With DFT (PBEsol), we obtain for Au7Zn2 (P-31m) a cell volume per atom of 16 Å3/atom.

With vdW-DF-cx, we obtain for TlNa4Cl5 (Immm) an incompressibility of 24 GPa.

Calculations on monoclinic ZrTiPd₂Si₄ (Pm) (biaxially strained by -1.5% in the (001) plane) with DFT (PBEsol) yield a cell volume per atom of 15 Å3/atom.

With GW (G0W0@r2SCAN), we obtain for hexagonal CaPdO₃ (P6₃mc) a theoretical VBM–CBM gap of 3.4 eV.

Calculations on tetragonal CsK₂RhO₂ (I4/mmm) (biaxially strained by +3% in the (001) plane) with SCAN+rVV10 yield a maximum atom-resolved spin moment of 1.384 μB.

With HSE06 hybrid DFT, we obtain for tetragonal cesium tetrafluoromanganate(II) (I4/mmm) a net magnetization of 0.7 Bohr magnetons per atom.

With DFT (PBEsol), we obtain for tetragonal Co₂MnPd (P4/nmm) (remark: doubtful) an E_MAE (easy axis > 0) of -0.106 meV/atom and a volumetric magnetocrystalline anisotropy K_mc (positive for easy axis, negative for easy plane) of -1.441 MJ/m³.

Calculations on orthorhombic titanium(II) chloride (Fmm2) with HSE06+D3 yield a theoretical VBM–CBM gap of 1.3 eV.

With MACE-MPA-0 (machine-learned potential), we obtain for tetragonal VAg₆In (P4/mmm) (remark: not the ground state) an elastic stiffness c44 of 35.13 GPa, a Poisson's ratio (Voigt–Reuss–Hill average) of 0.365, a speed of sound (longitudinal, polycrystalline) of 3.294 km s⁻¹, an aggregate shear-wave velocity V_S of 1.518 km s⁻¹ and a θ_D from the mean sound velocity of 193.4 K.

Calculations on monoclinic Y₆ScInN₈ (C2/m) (biaxially strained by -1% in the (001) plane) with r2SCAN meta-GGA yield a theoretical VBM–CBM gap of 0.9 eV.

Calculations on orthorhombic BaNiO₂ (Cmcm) with HSE06 hybrid DFT yield a maximum distance from Ni to its first-shell neighbors of 1.878 Å.

With BEEF-vdW, we obtain for YPd5Al2 (I4/mmm) a near-Fermi-level density of states (DOS, window half-width ≈ 0.2 eV) of 0.304 states/eV per atom.